DFT results

Formula & Symmetry & Method & Magnetic moment per atom [Bohr magnetons per atom] \\
\hline
Y$_{3}$Fe$_{7}$Cu$_{2}$ & R-3m, No. 166 & r²SCAN & 1.3 \\